DFT results

- NbO<sub>2</sub> (space group #194), ultrathin sheet, 4 layers: LDA (VWN) density of states N(E) averaged over approximately E<sub>F</sub> ± 0.2 eV 0.717 states/eV per atom
- B2 IrAl (space group #221), iron dopant on an aluminum site, 1 in 16: RPBE total spin moment m<sub>s</sub> of the cell 4.088 μB, maximum local spin moment 3.096 μB
- Nb3Br8 (space group R-3m), sheet, 1 layer: PBE+D3(BJ) cleaving energy 0.35 J m⁻²
- rhombohedral LaAlO3 (space group R-3c), (11-20) surface, 8.1 Å film: GGA-PBE ionization energy 6.08 eV
- CdZnO<sub>2</sub> (space group #123), (110)-oriented surface, 6.8 Å film: GGA-PBEsol work function φ 4.82 eV
- rutile TiO<sub>2</sub> (space group #136), (110)-oriented surface, 16.2 Å film: PW91 conduction band minimum below the vacuum level 5.61 eV [observed: TiO2 (rutile, P42/mnm): electron affinity = 3.9 eV (approximate)]
- Ba3Sr (space group Fm-3m): GGA-PBE bulk modulus 8 GPa
- L12 Pd<sub>3</sub>Pt: WC (remark: doubtful) density of states N(E) averaged over approximately E<sub>F</sub> ± 0.4 eV 1.552 states/eV per atom
- Sn<sub>2</sub>ZnO<sub>3</sub> (space group #11): PBE+D3(BJ) (remark: without LO-TO splitting) highest-frequency Γ mode without LO–TO splitting 536 cm⁻¹
- Fe<sub>3</sub>MnPtNi (space group #99), (110)-oriented surface, 3.6 Å film: GGA-PBEsol specific surface energy 2.66 J m⁻²
- rock salt PbSe, neutral vacancy on the selenium sublattice, 32-atom cell, Se-rich: MACE-MPA-0 (machine-learned potential) formation enthalpy 2.00 eV
- SnO (space group #31), ultrathin sheet, 1 layer: r²SCAN+rVV10 (remark: doubtful) conduction-band effective mass 0.68 mₑ
- Al<sub>2</sub>GaNP<sub>2</sub> (space group #156), germanium dopant on a gallium site, 1 in 4: GGA-PBEsol (remark: doubtful) total spin moment m<sub>s</sub> of the cell 0.109 μB, maximum local spin moment 0.019 μB
- Sb4SeTe5 (space group Cm), (010) surface, 4.2 Å film: PBE+D3(BJ) (remark: doubtful: it includes the strain energy of another functional's geometry) specific surface energy 0.42 J m⁻²
- WMo (space group Imma), (010) surface, 6.7 Å film: GGA-PBEsol density of states N(E) averaged over approximately E<sub>F</sub> ± 0.2 eV 0.952 states/eV per atom
- ZrTaVSi<sub>6</sub> (space group #3): GGA-PBEsol E<sub>form</sub> -0.57 eV atom⁻¹